Q: What does harmonic transition-state theory on rev-vdW-DF2 give for the dissociation of adsorbed O2 into 2 O adatoms on Ir(111) with PF3 preadsorbed at 2.9 nm⁻² (cell cross-section 1.03 nm^2) (remark: this method missed its lab check on clean surfaces' barriers; any barrier to entering the layer is left out)?
A: The log10 γ (reaction probability per gas-phase collision with the surface, no blocking by the layer, 300 °C) is 0.0.

Q: What does LAK on r2SCAN geometries give for an O atom (bonded to 1 In, 1 Ga and 1 Zn; to 2 In, 1 Ga and 1 Zn without the defect; 3.60 Å from the defect) at an O vacancy holding two H (charge +2; as one H on metal and a hydroxyl; the missing O was bonded to 2 In, 1 Ga and 1 Zn; nearest metals Ga at 1.9 Å, Zn at 2.1 Å, In at 2.3 Å, In at 2.5 Å and Zn at 3.3 Å) in amorphous InGaZnO4 quenched at 3 K/ps (remark: such values missed their lab check; a learned potential made the glass)?
A: The ¹⁷O QCC (C_Q) is 3.95 MHz.

Q: What does B3LYP-D4/C-PCM give for the aqueous cleavage of the Hf-O bond of Hf(OH)3-OHf(OH)3 (a cluster model of HfO2) by HF2⁻ (no further explicit waters, etchant at 1 mol/L, a path on which the metal first binds the new group) (remark: this method missed its lab check; the metal has fewer neighbors than in many solids, so may react far more easily than its film; the metal may hold too few waters; with so few waters the separated reactants lie too high, so the etchant seems too reactive; ωB97M-V's barriers on metals are below measured ones; forms with a further bridge, which can be much lower, were left out)?
A: The Gibbs free energy increase at 25 °C between the two points that define the ωB97M-V barrier is 63.2 kJ/mol.

Q: What does B3LYP-D4/C-PCM give for the breaking of the silicon-silicon bond in Si(SiH3)(OH)2-SiH3 (a molecular model of silicon) by NH3 under aqueous conditions (3 additional explicit water molecules, 1 M etchant, associative mechanism) (remark: this method missed its lab check)?
A: The Gibbs free energy increase at 25 °C between the two points that define the ωB97M-V barrier is 99.4 kJ/mol.

Task: estimate the PBEsol ΔSCF on r2SCAN+rVV10 geometries result for a Hf atom (bonded to 12 C) of intact adsorbed HfCp2Me2 on Mo(110) surface with a 1/2 ML (2×1) oxygen overlayer in threefold sites (0.89 nm⁻² coverage) (remark: its lab check passed, but had no case like this; its calibration, in a metal, may not carry over; at best metastable, as a reacted form is lower; less sure for a transition metal in a compound).
Answer: Hf 4f7/2 core-level binding energy relative to E_F (calibrated against one experimental peak) 15.63 eV

Q: What does r2SCAN+rVV10//rev-vdW-DF2 give for solid W(C10H9)(allyl)(CO)2 (C10H9 has SMILES Cc1cc2cccc[c-]2c1) (hypothetical molecular crystal isostructural with its molybdenum counterpart, space group P21/c, 4 formula units per primitive cell) (remark: the same calculation in rev-vdW-DF2 missed its lab check on differences between like compounds)?
A: The magnitude of the static lattice energy (vibrations neglected) is 121.6 kJ/mol and the enthalpy of sublimation at 298 K, estimated as the static sublimation energy minus 2RT is 116.7 kJ/mol.

Task: estimate the harmonic transition-state theory on r2SCAN+rVV10//rev-vdW-DF2 result for the reaction Si2H6* + I* → SiH3SiH2* + HI* on Si-terminated hexagonal MoSi2(10-11) (remark: the same calculation in rev-vdW-DF2 missed its lab check on barriers; a bond is so stretched that an adsorbate may be little more than its pieces; the surface itself rearranges).
Answer: log10 of the backward rate constant in site⁻¹ s⁻¹ at 300 °C and unit coverages 4.7

Task: estimate the r²SCAN result for a Ga atom (with a share of the trapped electrons; neighbours O at 1.88, 1.94 and 2.00 Å; nearest metal Zn at 2.42 Å; 4.23 Å from the defect) at interstitial H (charge -1; as a hydroxyl; nearest metals Zn at 2.4 Å, Zn at 2.4 Å, Zn at 2.5 Å, In at 2.8 Å and In at 2.9 Å) in amorphous In-Ga-Zn oxide (In:Ga:Zn = 3:1:2) (remark: such values missed their lab check; a learned potential made the glass; metals trap two of the electrons, and in HSE06 such forms are almost never as stable as charge +1).
Answer: ⁷¹Ga NMR quadrupolar coupling parameter C_Q -28.3 MHz and EFG tensor asymmetry 0.61

Task: estimate the transition-state theory with Eckart tunneling on CCSD(T)//ωB97X-D3(BJ) result for the vapor-phase conversion of RuF5 and AlH3 into RuHF4 and AlH2F by exchange of ligands (remark: not checked against measurements; part of the path wasn't followed, so the barrier may be higher; overstated, as the saddle lies below the reactants; the pair may be trapped as a complex; its basis overbinds saddles with such heavy atoms, so the barrier is probably too low).
Answer: log₁₀[k_∞(100 °C)/(cm³ molec⁻¹ s⁻¹)] -9.4, log₁₀[k_∞(200 °C)/(cm³ molec⁻¹ s⁻¹)] -9.6, log₁₀[k_∞(300 °C)/(cm³ molec⁻¹ s⁻¹)] -10.0 and log₁₀[k_∞(400 °C)/(cm³ molec⁻¹ s⁻¹)] -10.3

Q: What does ωB97X-D3(BJ) give for the gas-phase oxidative addition RhCp + Si2H6 → Rh(SiH3)2Cp?
A: The Hirshfeld partial charge on Rh in the reaction product is 0.24 e.

Q: What does r²SCAN give for a Cu-on-Hf substitution (CuHf) in ZrHfO4 in Pc (net magnetization 2 μB (q = -1), 1 μB (q = -2)) (remark: such energies were too low in their lab check)?
A: The vertical emission energy for radiative electron capture at charge state -1 is 2.33 eV and the E_opt (vertical), electron photoionization to the conduction band from charge -2 is 4.03 eV.

Q: What does r2SCAN+rVV10//rev-vdW-DF2 give for the surface step NH3* + O* → NH2* + OH* on the (10-15) face of ruthenium (remark: the same calculation in rev-vdW-DF2 missed its lab check)?
A: The activation barrier with respect to the separately adsorbed reactants is 1.07 eV.